Computed values

According to r2SCAN+rVV10, rhombohedral Mg$_3$NiSbTe$_2$ (No. 160) has a net magnetization of 0.00 μB per atom. At the r2SCAN level, KSn2I4Br (I4/mcm) shows a net magnetization of 0.00 μB per atom. At the r2SCAN level, orthorhombic Os$_3$SiTi$_2$ (No. 63) shows a net magnetization of 0.00 μB per atom. At the r2SCAN+U level, tetragonal Mo$_3$O$_4$ (No. 141) (remark: the magnetic order is undecided) shows a net magnetization of 0.00 μB per atom. According to r2SCAN, orthorhombic germanium monoarsenide (No. 64) has a net magnetization of 0.00 μB per atom. At the r2SCAN level, monoclinic N$_{18}$Na$_8$Ta$_9$ (No. 12) shows a net magnetization of 0.00 μB per atom. According to r2SCAN, monoclinic BeLiMgScSe$_5$Zn (No. 6) has a net magnetization of 0.00 μB per atom. According to r2SCAN, Mg2WMoN4 (Pm) has a net magnetization of 0.00 μB per atom. At the HSE06 level, Sn(SO4)2 (Pa-3) shows a net magnetization of 0.00 μB per atom. According to r2SCAN+rVV10, trigonal In$_3$Nb$_2$O$_4$ (No. 164) has a net magnetization of 0.00 μB per atom. At the r2SCAN level, YCuOTe (P4/nmm) shows a net magnetization of 0.00 μB per atom. According to r2SCAN, Nb5Rh5GaGe4 (I-4) has a net magnetization of 0.00 μB per atom. According to HSE06, tetragonal GeO$_4$Ti (No. 109) has a net magnetization of 0.00 μB per atom. According to r2SCAN, tetragonal Te$_2$Tl (No. 140) has a net magnetization of 0.00 μB per atom. At the r2SCAN+rVV10 level, cubic sodium metagallate (No. 227) shows a net magnetization of 0.00 μB per atom. At the r2SCAN+rVV10 level, orthorhombic MgO$_3$Zn$_2$ (No. 36) shows a net magnetization of 0.00 μB per atom. According to HSE06, tetragonal HgLa$_2$O$_2$Te$_2$ (No. 137) has a net magnetization of 0.00 μB per atom. According to r2SCAN+U, monoclinic AlNi$_{15}$O$_{32}$Si$_7$Tl (No. 8) has a net magnetization of 0.00 μB per atom. At the r2SCAN level, tetragonal ordered W$_3$Ge$_{0.5}$Si$_{0.5}$ (No. 99) shows a net magnetization of 0.00 μB per atom. At the r2SCAN level, orthorhombic magnesium ferrite (No. 20) shows a net magnetization of 0.00 μB per atom. Measurements on MgFe2O4 (spinel, Fd-3m) find a saturation moment per atom of 0.157 μB (extrapolated to 0 K). According to r2SCAN+rVV10, Ba2Ge2BN (Ama2) has a net magnetization of 0.00 μB per atom. At the HSE06 level, monoclinic CsO$_5$Ti$_2$Tl (No. 8) shows a net magnetization of 0.00 μB per atom. At the r2SCAN+rVV10 level, NaCaO(OH) (P21) shows a net magnetization of 0.00 μB per atom. According to r2SCAN, hexagonal As$_2$Mg$_2$Sr (No. 194) has a net magnetization of 0.00 μB per atom.